First-principles data

[N12-SX] tetragonal ordered Mg0.5Cd0.25Zn0.25Te in P-4m2, (110) in-plane biaxial strain of +2%: calculated smallest direct gap = 2.304 eV